Simulation summary

* Sn3Ga3Au4 (No. 156), neutral Au antisite on the Sn site (Au(Sn)) (site 1 of 3), periodic cell with 40 atoms: HSE electronic density of states near the Fermi level (within about 0.4 eV) 0.316 states/eV per atom
* Ti2CSi MAX phase, Ga substituting for Si (Ga(Si)), dopant: Ga, 12.5%: r²SCAN electronic density of states near the Fermi level (within about 0.4 eV) 0.361 states/eV per atom
* Nb2TaZr (No. 123): LDA electronic density of states near the Fermi level (within about 0.4 eV) 1.453 states/eV per atom
* CuAg (No. 166), Ni substituting for Cu (Ni(Cu)) (site 2 of 3), dopant: Ni, 20%: LDA electronic density of states near the Fermi level (within about 0.4 eV) 0.459 states/eV per atom, DOS spin polarization near E_F -9.12 %, total spin moment per cell 0.163 μ_B, largest on-site spin moment 0.169 μ_B
* BiInMg14 (No. 187), Ag substituting for Mg (Ag(Mg)) (next to 1 Bi, 1 In and 10 Mg), 1 out of 42: optB88-vdW (remark: doubtful) electronic density of states near the Fermi level (within about 0.4 eV) 0.415 states/eV per atom
* In4Y3 (No. 148), neutral interstitial B atom (B(i)), periodic cell with 28 atoms: r²SCAN+SOC electronic density of states near the Fermi level (within about 0.4 eV) 0.573 states/eV per atom
* TiRu2NiAl2 (P4mm), Cd substituting for Al (next to 5 Al, 4 Ni, 4 Ru and 1 Ti), 1 in 8: r²SCAN electronic density of states near the Fermi level (within about 0.4 eV) 0.416 states/eV per atom
* Ru7Sc4Ge6 (No. 229), Bi substituting for Ge (Bi(Ge)), 1 out of 12: vdW-DF3-opt1 electronic density of states near the Fermi level (within about 0.4 eV) 0.757 states/eV per atom
* AlZnAuTi (No. 10): r²SCAN+D3(BJ)-ATM electronic density of states near the Fermi level (within about 0.4 eV) 0.545 states/eV per atom
* RbCuTe3 (C2/c), Zn substituting for Cu, 1 in 6: rev-vdW-DF2 (remark: doubtful) electronic density of states near the Fermi level (within about 0.4 eV) 0.392 states/eV per atom
* Sr2CoOsO6 (I4/m): BEEF-vdW electronic density of states near the Fermi level (within about 0.4 eV) 0.645 states/eV per atom, DOS spin polarization near E_F 14.42 %, largest on-site spin moment 2.638 μ_B
* Ga4Cu4InMg15 (No. 5): r²SCAN+rVV10 electronic density of states near the Fermi level (within about 0.4 eV) 0.351 states/eV per atom
* delafossite PdCoO2 (R-3m), Zr substituting for Pd, 1 in 7: vdW-DF2 electronic density of states near the Fermi level (within about 0.4 eV) 0.298 states/eV per atom
* niobium monosulfide (No. 164), In substituting for Nb (In(Nb)), 1 out of 18: HSE electronic density of states near the Fermi level (within about 0.4 eV) 0.457 states/eV per atom
* Ti2ZnAl3 (P63/mmc), neutral Al-on-Zn antisite, 36-atom cell: r²SCAN electronic density of states near the Fermi level (within about 0.4 eV) 0.588 states/eV per atom
* potassium hexafluoroplatinate(V) (No. 166): r²SCAN+SOC electronic density of states near the Fermi level (within about 0.4 eV) 0.420 states/eV per atom
* AgPdY2 (No. 225): HSE12 electronic density of states near the Fermi level (within about 0.4 eV) 0.526 states/eV per atom
* TaNb12Sb3 (Pmmm), neutral Sb-on-Nb antisite (site 2 of 5), 32-atom cell: r²SCAN (remark: doubtful: the average over energy may be far from the value at the Fermi level itself, and can even change the other way) electronic density of states near the Fermi level (within about 0.4 eV) 0.673 states/eV per atom
* TcCs2Br4I2 (No. 139): r²SCAN (remark: doubtful: a missing or small moment may come from starting with too little spin, or none) electronic density of states near the Fermi level (within about 0.4 eV) 0.881 states/eV per atom
* VZrHf2Se8 (No. 10), neutral Hf vacancy (Vac(Hf)) (site 2 of 2), periodic cell with 24 atoms: vdW-DF electronic density of states near the Fermi level (within about 0.4 eV) 0.445 states/eV per atom, DOS spin polarization near E_F 52.96 %, total spin moment per cell 2.176 μ_B, largest on-site spin moment 1.359 μ_B
* Cu2AgAu4 (No. 55), Pd substituting for Au (Pd(Au)) (12-fold site), 1 out of 16: HSEsol electronic density of states near the Fermi level (within about 0.4 eV) 0.254 states/eV per atom
* CuRhZrMg (No. 216), neutral Cu antisite on the Mg site (Cu(Mg)), periodic cell with 32 atoms: GGA-PBEsol electronic density of states near the Fermi level (within about 0.4 eV) 0.720 states/eV per atom
* RhIr6V (No. 123), neutral interstitial H atom (H(i)), periodic cell with 32 atoms: r²SCAN+SOC electronic density of states near the Fermi level (within about 0.4 eV) 0.850 states/eV per atom
* Cu2ScSi (No. 63), neutral Si antisite on the Cu site (Si(Cu)), periodic cell with 32 atoms: GGA-PBEsol electronic density of states near the Fermi level (within about 0.4 eV) 0.341 states/eV per atom